Computed values

Formula; System; Theory; Remark; Result
a-Si3N4 slab terminated by NH2 (4.3 nm⁻²) and NH (4.3 nm⁻²); "tetrakis(dimethylamido)hafnium adsorbed on a full inhibitor layer of phenol (bound by phenol → C6H5O* + H*; 1.7 per nm²), less one molecule per cell,, A = 1.16 nm² per cell"; r2SCAN+rVV10; "not checked against measurements; one patch of a glass that a learned potential made; the slab has a lower form"; energy of molecular adsorption, with negative values meaning bound -1.13 eV
Mo (110), bare; "reaction Al(iBu)3 → C12H26Al* + H* (by C-H scission; Al(iBu)3 = triisobutylaluminium) at a full inhibitor layer of aniline (bound by aniline → C6H6N* + ½ H2; 2.6 per nm²), A = 1.54 nm² per cell"; rev-vdW-DF2//r2SCAN+rVV10; "not checked against measurements; from a constrained structure, not a true saddle"; "energy of the transition state with respect to the separated reactants 2.18 eV; surface reaction barrier starting from the adsorbed state 3.18 eV; shift of the transition-state energy by the inhibitor, inhibited less uninhibited surface, each at its best site 4.31 eV"
amorphous HfO2 with 6.7 OH per nm²; "reaction Hf(NMe2)4 → HfC8H24N4(H)* (in which the surface's O-H bond parts, with what it took from the surface in brackets; Hf(NMe2)4 = tetrakis(dimethylamido)hafnium) at a full inhibitor layer of 1-octanethiol (bound by OctSH + OH* → C8H17S* + H2O; 4.2 per nm²), 1.19 nm² cell, gas at 10 Pa"; transition-state theory on HSE06-D3(BJ)//r2SCAN+rVV10; "not checked against measurements; from a constrained structure, not a true saddle; one patch of a glass that a learned potential made; with estimated vibrations"; log10[k(250 °C)/s⁻¹] for the adsorbed precursor state reacting -28.1
W (110), bare; "reaction C4H4N* + H2 → pyrrole + H* at a full inhibitor layer of pyrrole (bound by pyrrole → C4H4N* + ½ H2; 4.7 per nm²), A = 1.48 nm² per cell"; rev-vdW-DF2//r2SCAN+rVV10; r2SCAN+rVV10 missed its lab check on layers' densities and losses; "energy of the adsorbed products relative to the separated reactants -1.13 eV; ΔE, separated reactants → separated products 0.09 eV; desorption energy E_des of the gas-phase product 1.22 eV"
methylated a-SiO2 representing SiOCH, with surface densities of 2.8 nm⁻² for Si-CH3 and 1.4 nm⁻² for OH; "HCl adsorbed on a full inhibitor layer of acetic acid (bound by AcOH + OH* → C2H3O2* + H2O; 0.7 per nm²), A = 1.45 nm² per cell"; ωB97M-V//r2SCAN+rVV10; "r2SCAN+rVV10 missed its lab check on layers' densities and losses; one patch of a glass that a learned potential made; the slab may have a lower form"; energy of molecular adsorption, with negative values meaning bound -0.36 eV
a-Al2O3 (7.2 OH/nm²) bearing O-MoOF3* from O-H* + MoOF4 → O-MoOF3* + HF; reaction MoOF3* + H2 → MoHF3(OH)*, 1.11 nm² slab cell, gas phase at 10 Pa; transition-state theory on ωB97M-V//r2SCAN+rVV10; "not checked against measurements; a lower path may exist; one patch of a glass that a learned potential made; the slab has a lower form; with estimated vibrations"; log10[k(250 °C)/s⁻¹] for the adsorbed precursor state reacting -11.0
Cu (111), bare; "reaction [C4H9S]* + RuCpEt(CO)2 → Et* + [C4H9S]Ru(C5H5)(CO)2 (RuCpEt(CO)2 = dicarbonyl(cyclopentadienyl)(ethyl)ruthenium) at a full inhibitor layer of butanethiol (bound by BuSH → C4H9S* + ½ H2; 6.1 per nm²), 1.48 nm² slab cell, gas phase at 10 Pa"; transition-state theory on r2SCAN+rVV10; "not checked against measurements; a surface atom is drawn up, over an unknown barrier; an inhibitor lifts off the surface, over an unknown barrier; from a constrained structure, not a true saddle; the final products' energy is unknown; with estimated vibrations"; "log10 of net reaction events per site per second at 150 °C, disregarding competing reactions -61.2; log10 of net reaction events per site per second at 250 °C, disregarding competing reactions -49.8; log10 of net reaction events per site per second at 350 °C, disregarding competing reactions -42.1"
(0001)-oriented 4H-SiC whose topmost Si atoms each carry one chemisorbed H; reaction Si-H* + Hf(NEtMe)4 → Si-Hf(NEtMe)3* + HNEtMe (Hf(NEtMe)4 = tetrakis(ethylmethylamido)hafnium), 1.56 nm² slab cell, gas phase at 10 Pa; transition-state theory on HSE06-D3(BJ)//r2SCAN+rVV10; "r2SCAN+rVV10 missed its lab check on sticking probabilities; a lower path may exist; on the hexagonally stacked one of this polytype's two terraces; the saddle may be that of another motion"; "Arrhenius activation energy for reaction from the adsorbed state (250 °C) 1.67 eV; log10[k(250 °C)/s⁻¹] for the adsorbed precursor state reacting -6.0; lg(k_rev/s⁻¹), T = 250 °C 1.0; log10 of the reaction probability at 250 °C -17.7"